InGaZnO4 [P2/m], Al on Ga's site next to interstitial O, with its cations ordered, net spin 1 μB at charge -1 and 0 μB at charge -2, in a metastable form at charge -2 by DD-r2SCAN (remark: one charge is never the lowest (negative U); the pair isn't bound at some charges; one vibration describes it poorly; such barriers missed their lab check, and real ones can be far lower) => classical electron capture barrier at charge -1 from the configuration coordinate diagram 0.16 eV, Marcus barrier for electron capture in charge state -1 0.06 eV, ΔE$_{b}$ for h⁺ capture (Marcus), initial charge state -2 0.24 eV
Ta solute occupying a host-atom site in the Σ5 (210)/[001] symmetric tilt GB of fcc Cu, GB area per Ta atom 0.14 nm², pulled perpendicular to the GB at 0 K with Poisson contraction suppressed, GBs spaced 12 Å apart in a 30-site bicrystal of minimum transverse size 3.6 Å by RPBE (remark: not checked against measurements) => ideal tensile strength change vs. pristine GB 11.3 %
monoclinic (P21/c) HfO2 with Sc on 12.5% of the cation sites and W on 6.25% of the cation sites, stress-free, one quasi-random Hf26Sc4W2O64 cell by r2SCAN+rVV10 (remark: not checked against measurements) => Hill bulk modulus, B$_{H}$ 180 GPa, arithmetic mean of the Voigt and Reuss shear moduli 99 GPa
the reaction Ir(EtCp)(CO)2* + O* → Ir(EtCp)(CO)* + CO2* on Ir(111) by harmonic transition-state theory on rev-vdW-DF2 (remark: this method missed its lab check on barriers; an adsorbate's ring lies on the surface, and has nearly left its metal; only an estimate, as no saddle converged) => log10 of the forward reaction rate per site in s⁻¹ at unit coverages and 200 °C 6.6, log10 of the forward reaction rate per site in s⁻¹ at unit coverages and 300 °C 7.9, log10 of the forward reaction rate per site in s⁻¹ at unit coverages and 400 °C 8.9
amorphous mixed oxide of indium, gallium and zinc in the atomic proportions 3:1:2, In atom (bonded to 6 O; 2.83 Å from the defect) at interstitial H (charge -1; as H on metal; nearest metals Zn at 1.7 Å, In at 1.8 Å, In at 2.8 Å, In at 2.8 Å and Ga at 3.4 Å) by HSE06 on r2SCAN geometries (remark: such values missed their lab check, which had only other elements; a learned potential made the glass; usually not the lowest form at this charge) => ¹¹⁵In C_Q -221 MHz
the reaction NiI2* → NiI* + I* on Ni/Si-terminated NiSi(010) (axes b < a < c) by rev-vdW-DF2 => Ni–I distance in the transition state, breaking bond 3.10 Å, magnitude of the imaginary frequency at the transition state in the rigid-slab approximation 24 cm⁻¹, net adsorbate charge at the transition state from Bader analysis -0.76 e, ZPE correction to the forward barrier -0.01 eV
4H-SiC [P6$_{3}$mc, No. 186], Mg$_{\mathrm{Si}}$-Mg$_{\mathrm{Si}}$, 4H phase, S = 5/2 center at the Si h site and Si k site, net charge +1 e, local symmetry close to Cs by HSE06 (remark: such values missed their lab check; not corrected for spin contamination; values under 150 MHz may be the supercell's) => axial ZFS D$_{SS}$ from the spin-spin interaction alone -218 MHz, magnitude of the transverse zero-field splitting from dipolar spin-spin coupling alone 41 MHz
wurtzite ZnO [P6$_{3}$mc, No. 186], N$_{\mathrm{i}}$, charge 0, spin 1/2, about Cs symmetry, nucleus: O with 1 N at 1.36 Å and 2 Zn at 1.97 Å, 1.36 Å from the atom with the most spin by DD-PBE0 on HSE06 geometries => isotropic hyperfine interaction with the oxygen-17 nucleus -19.1 MHz, anisotropic ¹⁷O hyperfine coupling constant b (A∥ = a + 2b) -34.4 MHz, ¹⁷O NQCC 11.9 MHz, spin-up minus spin-down electron count in the atom's Voronoi cell 0.174 electrons
W_2 on Ge(100)-(2×1) fully terminated by H at one H per dimer atom, best structure found, including reacted configurations by r2SCAN+rVV10 (remark: this method missed its lab check; an atom lies within the surface; includes the cost of raising sunken adatoms to the surface; it reacts with the surface, and a lower structure may well be missing) => energy per atom to break the cluster up completely into isolated adatoms on the surface 0.60 eV
monoclinic ZrO2 [P21/c], Nb on Zr's site, charge 0, spin 1/2, about C1 symmetry, nucleus: Nb with 7 O at 2.00 to 2.27 Å, part of the defect and with the most spin by HSE06 (remark: transition-metal guests' couplings missed their lab check; much of the isotropic part may be the PAW potential's error; the PAW potential put a test molecule's isotropic part far off; the orbital term is left out, and may be large) => ⁹³Nb principal hyperfine coupling constant of smallest magnitude -24.2 MHz, ⁹³Nb principal hyperfine coupling constant of intermediate magnitude -346 MHz, principal component of A(⁹³Nb) with the largest absolute value -374 MHz, core-polarization contribution to the ⁹³Nb isotropic hyperfine coupling constant -49.4 MHz
ZrSi$_{2}$ [Cmcm, No. 63], gold diffusion via vacancies, Si-site substitution with a V_Si partner, c < a < b setting, rich conditions bounded by elemental references or zero vacancy formation energy, other phases neglected by RPBE on r2SCAN geometries (remark: the same calculation in r2SCAN missed its lab check; diffusion in real samples may be far faster) => Q with thermal equilibrium vacancies (Zr-rich limit) 1.43 eV, Q with thermal equilibrium vacancies (Si-rich limit) 2.26 eV
clean (0001)-oriented surface of La$_{2}$O$_{3}$ in the hexagonal phase, reaction La* + 3 Htfac(g) → La vacancy holding 3 H + La(tfac)3(g) (tfac = trifluoroacetylacetonate) at a top La atom (originally bonded to 6 O), 1.20 nm^2 surface supercell by r2SCAN+rVV10 (remark: this method missed its lab check on which materials etch) => overall reaction energy, normalized per atom removed -2.02 eV
reactant complex of the gas-phase protolysis Ti(N(CH3)2)3Cp + CH3OH → Ti(N(CH3)2)2(CH3O)Cp + HN(CH3)2, calculated as a singlet by r2SCAN-D4//ωB97X-D3(BJ) (remark: not checked against measurements) => H$_{rel}$ (298 K, separated reactants as zero) -29.4 kJ mol⁻¹
reaction Al(acac)Cl* → AlCl* + acac* on Al-terminated Ni2Al3(10-11), acac: acetylacetonate by r2SCAN+rVV10//rev-vdW-DF2 (remark: the same calculation in rev-vdW-DF2 missed its lab check; no saddle was found on the path) => E$_{a}$ along the proposed path (from the adsorbed reactant) 1.24 eV
bond scission in SiH$_{3}$CH$_{3}$* yielding SiH$_{2}$CH$_{3}$* + H* on Si-terminated NiSi$_{2}$(111) after adsorption of an additional 15.6 Si atoms nm⁻², cell cross-section 1.15 nm^2 by RPBE//rev-vdW-DF2 => transition-state energy relative to the gas-phase reactant 1.16 eV, E$_{TS}$(covered) − E$_{TS}$(clean), both relative to the gas phase 0.14 eV
interstitial H in amorphous Sn-Zn-O with an Sn/Zn atomic ratio of 2/1, average over sites, Fermi energy at the conduction band bottom, with respect to ½H$_{2}$ by HSE06 (remark: a learned potential made the glass; not checked against measurements) => charged-state formation energy (q = +1) -0.97 eV, E$_{f}$ (q = -1, hydride only at q = -1) 1.47 eV
amorphous In-Ga-Zn oxide (In:Ga:Zn = 2:1:3), H atom (of a hydroxyl; nearest O at 0.970 and 2.23 Å; its O has Zn at 1.95 Å (which has 4 O), Zn at 2.03 Å (5 O), In at 2.40 Å (5 O)) at interstitial H (charge -1; as a hydroxyl; nearest metals Zn at 2.5 Å, Zn at 2.5 Å, In at 2.7 Å, Ga at 2.7 Å and Zn at 3.2 Å) by LAK on r2SCAN geometries (remark: such values missed their lab check, which had only other elements; a learned potential made the glass; it may ionize in a larger cell; metals trap two of the electrons, and in HSE06 such forms are almost never as stable as charge +1) => electric quadrupole coupling constant C_Q of the ²H nucleus 0.286 MHz, electric field gradient asymmetry parameter 0.06
Ge–Si bond cleavage in Ge(OH)$_{3}$-SiH$_{3}$ (a cluster model of SiGe) by NH$_{2}$O⁻ in aqueous solution, 3 extra explicit H2O, [etchant] = 1 M, associative pathway by PBE0-D3(BJ)/SMD//B3LYP-D4 (remark: this method missed its lab check) => free energy of the pre-reaction complex with respect to the isolated reactants at 25 °C -17.4 kJ mol⁻¹, ΔG$_{TS1}$ relative to the sum of the isolated reactants (Ge–O bond making, T = 25 °C) -0.3 kJ mol⁻¹, free energy of intermediate 1 (adduct) at 25 °C with respect to the separated reactants 0.7 kJ mol⁻¹, Gibbs free energy change ΔG on going from the separated reactants to the second TS (Ge–Si scission) at 25 °C 88.3 kJ mol⁻¹, G(INT2) − G(separated reactants) at 25 °C (bond broken, new group on the center) 77.4 kJ mol⁻¹, Gibbs free energy of TS3 (H transfer) relative to the separated reactants at 25 °C 75.9 kJ mol⁻¹
an adatom of Ga on free-standing monolayer 2H-MoS2 by rev-vdW-DF2 (remark: depends on the cell's size; a carrier spreads over the cell; such values missed their lab check) => charge-state transition level (1+/0) referenced to the VBM 1.33 eV, charge-state transition level (1+/0) under the CBM 0.40 eV, charge-state transition energy E(+1/0) on the absolute vacuum scale -4.83 eV
baddeleyite-type HfO$_{2}$, N$_{\mathrm{O}}$-Sn$_{\mathrm{Hf}}$, charge +2, spin 1/2, on the O site with 3 Hf at a mean 2.08 Å, about C1 symmetry, nucleus: O with 3 Hf at 2.05 to 2.11 Å, 2.71 Å from the atom with the most spin by r2SCAN on HSE06 geometries (remark: in a test radical the isotropic part was over 25% off the all-electron value) => isotropic hyperfine interaction with the oxygen-17 nucleus -10.4 MHz, anisotropic ¹⁷O hyperfine coupling constant b (A∥ = a + 2b) -5.47 MHz
H adsorbed at the Ni termination of δ-Ni$_{2}$Si(100) (b < a < c axis convention) in the presence of 5.7 pre-adsorbed SiCl per nm², cell cross-section 1.05 nm^2 by RPBE//rev-vdW-DF2 (remark: the same calculation in rev-vdW-DF2 missed its lab check on clean surfaces) => ΔE$_{f}$ (vs. H$_{2}$(g)) -0.06 eV, change in adsorbate binding energy from the clean surface (positive = weakened, negative = strengthened) 0.12 eV
rutile TiO$_{2}$ [P4$_{2}$/mnm, No. 136], Mn$_{\mathrm{Ti}}$, charge +1, spin 2, about C1 symmetry, nucleus: Ti with 6 O at 1.91 to 2.07 Å, 2.92 Å from the atom with the most spin, mean of 2 alike by HSE06 (remark: hardly checked against measurements for such a metal; a lower, rearranged state exists) => ⁴⁷Ti principal hyperfine coupling constant (smallest in magnitude) -1.21 MHz, principal titanium-47 hyperfine parameter of intermediate magnitude -1.41 MHz, largest-magnitude principal value of the ⁴⁷Ti hyperfine tensor -1.97 MHz, a$_{iso}$^core(⁴⁷Ti) -0.01 MHz
amorphous In-Ga-Zn oxide (In:Ga:Zn = 3:2:1), O atom (bonded to 2 In and 2 Ga; 3.85 Å from the defect) at an O vacancy holding two H (charge 0; as two H on metals; the missing O was bonded to 3 In and 1 Ga; nearest metals In at 2.1 Å, Ga at 2.2 Å, In at 2.4 Å, In at 2.4 Å and Ga at 3.7 Å) by LAK on r2SCAN geometries (remark: such values missed their lab check; a learned potential made the glass) => ¹⁷O quadrupolar coupling constant C_Q -1.27 MHz
SiH$_{2}$I$_{2}$ on the Si-terminated (110) surface of Mo$_{3}$Si precovered with 14.8 F/nm², cell cross-section 1.35 nm^2 by r2SCAN+rVV10//rev-vdW-DF2 (remark: the same calculation in rev-vdW-DF2 missed its lab check on clean surfaces; the surface itself rearranges; the layer rearranges into a lower form than its reference; an adsorbed state may be short-lived; it may split as it lands; may include a further rebuilding of the surface; it binds differently on the clean surface) => change in adsorbate binding energy from the clean surface (positive = weakened, negative = strengthened) 1.54 eV